[r2SCAN] Au2FeZr5 (P4mm) (remark: the magnetic order is undecided): magnetization M = 0.09 Bohr magnetons per atom
[HSE06] Cu2O5V (Pnnm) (remark: the magnetic order is undecided): magnetization M = 0.00 Bohr magnetons per atom
[r2SCAN] Al3Co2Mn3 (P4/mmm): magnetization M = 0.00 Bohr magnetons per atom
[r2SCAN] Ba2O5Sr3 (Immm): magnetization M = 0.00 Bohr magnetons per atom
[r2SCAN] BaTaCu2As3 (P2221): magnetization M = 0.00 Bohr magnetons per atom
[r2SCAN] O5Sr2Y2 (C2/m): magnetization M = 0.00 Bohr magnetons per atom
[r2SCAN] BaCu4O5 (C2/m): magnetization M = 0.03 Bohr magnetons per atom
[r2SCAN] Al6CuGaLa2 (P4mm): magnetization M = 0.00 Bohr magnetons per atom
[HSE06+D3] RhS4V (P4_1): magnetization M = 0.00 Bohr magnetons per atom
[r2SCAN] HfO5Y2 (P-1): magnetization M = 0.00 Bohr magnetons per atom
[r2SCAN+rVV10] AlCuO6Sn2 (C2/m): magnetization M = 0.00 Bohr magnetons per atom
[r2SCAN+rVV10] Cu5S4Se (I4/mmm): magnetization M = 0.00 Bohr magnetons per atom
[r2SCAN] Al11Ni12Si (P-3m1): magnetization M = 0.00 Bohr magnetons per atom
[r2SCAN] Ir2SiO6 (Pnma): magnetization M = 0.00 Bohr magnetons per atom
[r2SCAN+rVV10] PdScTe3 (P4mm): magnetization M = 0.00 Bohr magnetons per atom
[r2SCAN+U+rVV10] Co2HfO6Sn (Pna2_1) (remark: the magnetic order is undecided): magnetization M = 0.00 Bohr magnetons per atom